Simulation summary

According to r2SCAN+rVV10, a neutral N atom on Ge's site in clean strained-Ge (001) surface (2×1, −3.0% in-plane strain) (surface cell area 1.20 nm²) (remark: includes a rearrangement of the surface) has an average bond length between N in the second atomic layer and its host neighbors of 2.04 Å and a mean bond length of N to its host neighbors in the third layer below a dimer row of 2.04 Å.